Q: What does LDA give for the neutral chlorine self-interstitial (Cl_{i}) in tetragonal Cl6IrNaRb2 (space group I4/m, No. 87) (30-atom cell) (remark: doubtful: the moment doesn't fit the electron count, so bands are partly filled on this k-mesh)?
A: The total spin moment ms of the cell is 0.888 Bohr magnetons and the largest atomic spin magnetic moment is 0.228 Bohr magnetons.

Q: What does HSE06 give for Mn3NiSe6 (space group R-3) (remark: doubtful)?
A: The net spin moment is 0.90 μ_B/atom.

Q: What does mBEEF give for a (11-20)-oriented surface of rhombohedral CaHSbZn (space group R3m, No. 160) (6.4 Å film)?
A: The E_vac − E_VBM is 4.62 eV.

Q: What does HSE06+D3(BJ) give for a free-standing 2D crystal of monoclinic O3Sn2 (space group C2/m, No. 12) (1 layer)?
A: The electron effective mass is 0.49 m₀.